We ran HSE06 on FeRh₂Co (space group I4̄m2) and found that its density of states N(E) averaged over approximately E_F ± 0.4 eV is 0.453 states/eV per atom, its spin polarization P close to the Fermi level is -44.30 % and its highest spin moment of any atom is 3.429 μB. We ran r2SCAN on neutral V_Rb in Rb₂IrF₆ (space group Fm3̄m) (36-site supercell) (remark: doubtful: the average over energy may be far from the value at the Fermi level itself, and can even change the other way) and found that its density of states N(E) averaged over approximately E_F ± 0.4 eV is 0.485 states/eV per atom and its spin polarization P close to the Fermi level is -96.75 %. We ran HSE06 on Ti_Mo in Mo₃Se₄ (space group R3̄) (1 in every 12 substituted) and found that its calculated maximum gap around the Fermi energy is 0.307 eV and its calculated gap between the highest occupied and lowest unoccupied levels is 0.307 eV. Measurements on undoped Mo3Se4 (Chevrel phase, R-3) find a band gap of 0 eV (a metal, no gap). We ran MACE-MPA-0 (machine-learned potential) on Zr₃US₄Se₄ (space group Pm) and found that its mixing energy relative to USSe and ZrSSe in the Pnma structure is 23.72 meV/atom.